DFT results

[a dielectric-dependent hybrid + spin-orbit coupling] SrZrO3/PbHfO3 interface grown on CaZrO3(001) (remark: this method failed a lab check: barrier for electrons): CBO (PbHfO3 − SrZrO3) = -1.54 eV
[HSE06 + spin-orbit coupling] AlGaSb (Al content 31.25%)/InAsSb (Sb content 12.5%) interface grown on GaSb(001): CBO (InAs0.875Sb0.125 − Al0.3125Ga0.6875Sb) = -1.17 eV, VBO (Al0.3125Ga0.6875Sb − InAs0.875Sb0.125) = 0.323 eV, theoretical bandgap of Al0.3125Ga0.6875Sb = 0.984 eV, theoretical bandgap of InAs0.875Sb0.125 = 0.135 eV
[HSE06 + spin-orbit coupling] AlAs/InP interface grown on AlAs0.75Sb0.25(001): CBO (InP − AlAs) = -0.313 eV, VBO (AlAs − InP) = -0.0720 eV, theoretical bandgap of AlAs = 1.79 eV, theoretical bandgap of InP = 1.41 eV
[HSE06 + spin-orbit coupling] In0.1875Al0.125Ga0.6875As/Al0.3125Ga0.6875As0.6875P0.3125 on GaAs(001): CBO (Al0.3125Ga0.6875As0.6875P0.3125 − In0.1875Al0.125Ga0.6875As) = 0.356 eV, VBO (In0.1875Al0.125Ga0.6875As − Al0.3125Ga0.6875As0.6875P0.3125) = 0.286 eV, theoretical bandgap of In0.1875Al0.125Ga0.6875As = 1.23 eV, theoretical bandgap of Al0.3125Ga0.6875As0.6875P0.3125 = 1.87 eV
[a dielectric-dependent hybrid + spin-orbit coupling] SrTiO3/CaHfO3 interface grown on AgNbO3(001) (remark: this method failed a lab check: barrier for electrons): CBO (CaHfO3 − SrTiO3) = 2.60 eV
[HSE06 + spin-orbit coupling] In0.625Ga0.375As0.9375Sb0.0625/In0.375Al0.5Ga0.125As interface grown on InP(110): CBO (In0.375Al0.5Ga0.125As − In0.625Ga0.375As0.9375Sb0.0625) = 0.498 eV, VBO (In0.625Ga0.375As0.9375Sb0.0625 − In0.375Al0.5Ga0.125As) = 0.369 eV, theoretical bandgap of In0.625Ga0.375As0.9375Sb0.0625 = 0.463 eV, theoretical bandgap of In0.375Al0.5Ga0.125As = 1.33 eV
[HSE06 + spin-orbit coupling] In0.0625Al0.9375As0.75Sb0.25/In0.4375Al0.5625As0.875Sb0.125 interface grown on InP(001): CBO (In0.4375Al0.5625As0.875Sb0.125 − In0.0625Al0.9375As0.75Sb0.25) = -0.188 eV, VBO (In0.0625Al0.9375As0.75Sb0.25 − In0.4375Al0.5625As0.875Sb0.125) = -0.0291 eV, theoretical bandgap of In0.0625Al0.9375As0.75Sb0.25 = 1.54 eV, theoretical bandgap of In0.4375Al0.5625As0.875Sb0.125 = 1.33 eV
[HSE06 + spin-orbit coupling] GaAs/Al0.125Ga0.875As0.4375P0.5625 interface grown on GaAs(001): CBO (Al0.125Ga0.875As0.4375P0.5625 − GaAs) = 0.214 eV, VBO (GaAs − Al0.125Ga0.875As0.4375P0.5625) = 0.231 eV, theoretical bandgap of GaAs = 1.30 eV, theoretical bandgap of Al0.125Ga0.875As0.4375P0.5625 = 1.75 eV
[HSE06 + spin-orbit coupling] In0.1875Al0.125Ga0.6875As/In0.125Al0.375Ga0.5As0.8125P0.1875 interface grown on GaAs(001): CBO (In0.125Al0.375Ga0.5As0.8125P0.1875 − In0.1875Al0.125Ga0.6875As) = 0.378 eV, VBO (In0.1875Al0.125Ga0.6875As − In0.125Al0.375Ga0.5As0.8125P0.1875) = 0.266 eV, theoretical bandgap of In0.1875Al0.125Ga0.6875As = 1.23 eV, theoretical bandgap of In0.125Al0.375Ga0.5As0.8125P0.1875 = 1.87 eV
[HSE06 + spin-orbit coupling] AlGaN (Al content 50%)/GaN interface grown on GaN(10−10): CBO (GaN − Al0.5Ga0.5N) = -0.504 eV, theoretical bandgap of Al0.5Ga0.5N = 3.98 eV, theoretical bandgap of GaN = 3.22 eV
[HSE06 + spin-orbit coupling] AlGaAs (Al content 75%)/In0.125Al0.125Ga0.75As0.375P0.625 interface grown on GaAs(001): CBO (In0.125Al0.125Ga0.75As0.375P0.625 − Al0.75Ga0.25As) = 0.0340 eV, VBO (Al0.75Ga0.25As − In0.125Al0.125Ga0.75As0.375P0.625) = -0.138 eV, theoretical bandgap of Al0.75Ga0.25As = 1.96 eV, theoretical bandgap of In0.125Al0.125Ga0.75As0.375P0.625 = 1.86 eV
[HSE06 + spin-orbit coupling] ZnCdSe (Zn content 6.25%)/CdMgSe (Cd content 6.25%) interface grown on Zn0.125Cd0.875Se(001): CBO (Cd0.0625Mg0.9375Se − Zn0.0625Cd0.9375Se) = 1.12 eV, VBO (Zn0.0625Cd0.9375Se − Cd0.0625Mg0.9375Se) = 0.689 eV, theoretical bandgap of Zn0.0625Cd0.9375Se = 1.41 eV, theoretical bandgap of Cd0.0625Mg0.9375Se = 3.22 eV
[HSE06 + spin-orbit coupling] Al0.125Ga0.875As/In0.125Al0.0625Ga0.8125As0.1875P0.8125 on GaAs(001): CBO (In0.125Al0.0625Ga0.8125As0.1875P0.8125 − Al0.125Ga0.875As) = 0.144 eV, VBO (Al0.125Ga0.875As − In0.125Al0.0625Ga0.8125As0.1875P0.8125) = 0.229 eV, theoretical bandgap of Al0.125Ga0.875As = 1.44 eV, theoretical bandgap of In0.125Al0.0625Ga0.8125As0.1875P0.8125 = 1.81 eV
[a dielectric-dependent hybrid + spin-orbit coupling] β-AlGaO3/β-AlIn0.5Ga0.5O3 interface grown on β-Ga2O3(001): CBO (β-AlIn0.5Ga0.5O3 − β-AlGaO3) = -0.730 eV, theoretical bandgap of β-AlGaO3 = 6.04 eV, theoretical bandgap of β-AlIn0.5Ga0.5O3 = 5.14 eV
[HSE06 + spin-orbit coupling] ZnCdSe (Zn content 18.75%)/Zn0.125Cd0.5Mg0.375S0.625Se0.375 interface grown on Zn0.25Cd0.75Se(001): CBO (Zn0.125Cd0.5Mg0.375S0.625Se0.375 − Zn0.1875Cd0.8125Se) = 0.491 eV, VBO (Zn0.1875Cd0.8125Se − Zn0.125Cd0.5Mg0.375S0.625Se0.375) = 0.464 eV, theoretical bandgap of Zn0.1875Cd0.8125Se = 1.49 eV, theoretical bandgap of Zn0.125Cd0.5Mg0.375S0.625Se0.375 = 2.44 eV
[a dielectric-dependent hybrid + spin-orbit coupling] β-(Al0.125Ga0.875)2O3/β-(Al0.375Ga0.625)2O3 interface grown on β-Ga2O3(001): CBO (β-(Al0.375Ga0.625)2O3 − β-(Al0.125Ga0.875)2O3) = 0.438 eV, theoretical bandgap of β-(Al0.125Ga0.875)2O3 = 5.23 eV, theoretical bandgap of β-(Al0.375Ga0.625)2O3 = 5.71 eV